First-principles data

TlCuZrSe3 (space group Cmcm) by r²SCAN -> elastic modulus c11 100 GPa, elastic modulus c12 21.7 GPa, elastic modulus c13 16.9 GPa, elastic modulus c22 48.7 GPa, elastic modulus c23 20.4 GPa, elastic modulus c33 122 GPa